* K3Cl2Br [I4/mmm], +2% uniaxial strain along [110]: PBEsol lowest optical phonon at the zone centre (negative if imaginary) 39.36 cm⁻¹
* CuRuTaTi [F-43m]: PBE lowest optical phonon at the zone centre (negative if imaginary) 118.6 cm⁻¹
* InBN2 [R3m]: PET-OMat-S (machine-learned potential) lowest optical phonon at the zone centre (negative if imaginary) 161.8 cm⁻¹
* Y2OTe2 [P-6m2]: PBE lowest optical phonon at the zone centre (negative if imaginary) 29.32 cm⁻¹
* titanium dioxide(B): GFN1-xTB (tight binding) lowest optical phonon at the zone centre (negative if imaginary) 102.4 cm⁻¹
* TaCrC2 [P4/mmm]: MACE-MPA-0 (machine-learned potential) lowest optical phonon at the zone centre (negative if imaginary) -132.8 cm⁻¹
* GaTlPAs [Pmm2], +2% uniaxial strain along [001]: LDA lowest optical phonon at the zone centre (negative if imaginary) 50.62 cm⁻¹
* Cd3Pd [Pm-3m], +1.5% uniaxial strain along [001]: vdW-DF2 lowest optical phonon at the zone centre (negative if imaginary) 56.47 cm⁻¹
* YSc2AlN4 [P2/m]: PBEsol lowest optical phonon at the zone centre (negative if imaginary) -88.77 cm⁻¹
* 2H graphite (carbon), +2.25% shear strain between [1-100] and [11-20]: r2SCAN+rVV10 lowest optical phonon at the zone centre (negative if imaginary) 43.85 cm⁻¹
* Ag2K2SeTe [P4mm], +2.4% uniaxial strain along [001]: PBEsol lowest optical phonon at the zone centre (negative if imaginary) 22.14 cm⁻¹
* Ca2OsH6 [Fm-3m], -1% biaxial strain in the (110) plane: PBEsol lowest optical phonon at the zone centre (negative if imaginary) 174.0 cm⁻¹
* Ge3Si [R3m], +1.2% shear strain between [0001] and [11-20]: GFN1-xTB (tight binding) lowest optical phonon at the zone centre (negative if imaginary) 57.00 cm⁻¹
* tungsten disilicide [P4/mmm]: r²SCAN lowest optical phonon at the zone centre (negative if imaginary) 207.7 cm⁻¹
* SnSi5 [I-4m2]: PBEsol lowest optical phonon at the zone centre (negative if imaginary) 80.26 cm⁻¹
* TiHfSr2O6 [Amm2], started as Amm2: SevenNet-0 (machine-learned potential) lowest optical phonon at the zone centre (negative if imaginary) 68.92 cm⁻¹
* ZnO [P42/mnm]: PBE+D3(BJ) lowest optical phonon at the zone centre (negative if imaginary) 36.93 cm⁻¹
* CuLaO2 [R-3m]: PBEsol lowest optical phonon at the zone centre (negative if imaginary) -116.8 cm⁻¹
* zinc-blende ZnS [F-43m], +2% uniaxial strain along [111], other dimensions held: PBEsol lowest optical phonon at the zone centre (negative if imaginary) 266.4 cm⁻¹
* 2H-silicon carbide, -1.5% uniaxial strain along [11-20]: PBEsol lowest optical phonon at the zone centre (negative if imaginary) 251.5 cm⁻¹, mean electronic relative permittivity 7.141, long-wavelength refractive index (mean over directions) 2.672 [experimental value: unstrained SiC (2H, P63mc): electronic permittivity 6.51 (in the basal plane), refractive index 2.6686 (at 500 nm)]
* HgZnSe2 [P3m1]: PBEsol lowest optical phonon at the zone centre (negative if imaginary) 28.29 cm⁻¹
* LaB5P [P4mm]: MACE-MPA-0 (machine-learned potential) lowest optical phonon at the zone centre (negative if imaginary) 154.3 cm⁻¹
* In4SbP3 [P-43m]: PBE+D3(BJ) lowest optical phonon at the zone centre (negative if imaginary) 59.36 cm⁻¹
* KScTi2O6 [P4/mmm]: PBE lowest optical phonon at the zone centre (negative if imaginary) -263.3 cm⁻¹, mean electronic relative permittivity 7.027
* Ta2LiKO6 [R3]: SevenNet-l3i5 (machine-learned potential) lowest optical phonon at the zone centre (negative if imaginary) 71.16 cm⁻¹
* boron arsenide [P63/mmc], +3% uniaxial strain along [11-20]: GFN1-xTB (tight binding) lowest optical phonon at the zone centre (negative if imaginary) -189.5 cm⁻¹
* AuGaAl [F-43m]: SevenNet-l3i5 (machine-learned potential) lowest optical phonon at the zone centre (negative if imaginary) 119.6 cm⁻¹
* Zn3Cd2Te5 [R3m]: SevenNet-l3i5+D3(BJ) (machine-learned potential) lowest optical phonon at the zone centre (negative if imaginary) 21.87 cm⁻¹
* ZnCdK2Sb2 [P-6m2]: r²SCAN lowest optical phonon at the zone centre (negative if imaginary) 29.88 cm⁻¹
* delafossite RhCuO2, +3.6% biaxial strain in the (0001) plane, other dimensions held: PET-OMAD-S (machine-learned potential) lowest optical phonon at the zone centre (negative if imaginary) 124.6 cm⁻¹
* FeSn2H6 [Fm-3m]: MACE-MPA-0 (machine-learned potential) lowest optical phonon at the zone centre (negative if imaginary) -96.68 cm⁻¹
* VInCa2O6 [P4/mmm]: PET-OMAD-S (machine-learned potential) lowest optical phonon at the zone centre (negative if imaginary) -398.5 cm⁻¹